Computed values

2H-AlN, Al-site Cd (Cd_Al), charge +1, spin 1, about C1 symmetry, nucleus: Al with 4 N at 1.88 to 1.90 Å, 1.9 Å from the atom with the most spin, mean of 2 alike by hybrid DFT (HSE06) (remark: the isotropic part lacks core polarization) → smallest-magnitude principal value of the ²⁷Al hyperfine tensor -9.44 MHz, intermediate-magnitude principal value of the ²⁷Al hyperfine tensor -10.6 MHz, largest-magnitude principal value of the ²⁷Al hyperfine tensor -10.8 MHz
a-Al2O3 between two Mo(110) contacts (6.2 extra O/nm²), Al atom (bonded to 4 O at 1.77 to 1.88 Å; 2.6 Å from the defect's centre; 2.5 Å into the amorphous Al2O3 from the electrode's outer plane) at H on O's site (1.0 Å outside the electrode's outer plane) in a stack by r2SCAN ΔSCF (remark: atoms' shifts narrowly missed their lab check; one small model of the interface; the stack has a lower, rebuilt form; the frozen core made Al's shifts 12% off in test molecules) → ΔE_B(Al 2p) relative to the same atom in the defect-free system -0.16 eV
cubic diamond (C), Be-As pair (Be_C–As_C), charge 0, spin 1/2, about C3v symmetry, nucleus: C with 3 C at 1.52 Å and 1 As at 1.80 Å, 1.8 Å from the atom with the most spin, mean of 3 alike by r2SCAN on HSE06 geometries → spin density integrated over the atom's Voronoi cell 0.020 electrons
beta-Ga2O3, Li-Al pair (Li_Ga–Al_Ga), charge -1, spin 1/2, on the Ga site with 4 O at a mean 1.84 Å and the Ga site with 6 O at a mean 2.00 Å, about C1 symmetry, nucleus: Li with 4 O at 1.83 to 2.05 Å, part of the defect, 2.05 Å from the atom with the most spin by DD-PBE0 on HSE06 geometries → ⁷Li isotropic hyperfine coupling constant -2.48 MHz, anisotropic ⁷Li hyperfine constant b (A∥ = a + 2b) 2.91 MHz, ⁷Li quadrupolar coupling constant C_Q -0.18 MHz, spin density integrated over the atom's Voronoi cell -0.001 electrons